Calculated properties

## Os + Ir system (two neutral atoms in free space), lowest state found, referenced to the free atoms
scalar-relativistic ωB97M-V results
remark: not checked against measurements; lacks spin-orbit coupling, which matters here
interaction energy at a separation of 1.8 Å: 1.012 eV
interaction energy at a separation of 2 Å: -1.840 eV

## an isolated pair of neutral Ta and Pb atoms, lowest electronic state found, relative to the separate atoms
scalar-relativistic MP2 results
remark: not checked against measurements; lacks spin-orbit coupling, which matters here
interaction energy at a separation of 1.2 Å: 142.9 eV
interaction energy at a separation of 1.3 Å: 94.11 eV
interaction energy at a separation of 1.4 Å: 62.08 eV
interaction energy at a separation of 1.5 Å: 40.85 eV
interaction energy at a separation of 1.8 Å: 10.29 eV
interaction energy at a separation of 2 Å: 2.506 eV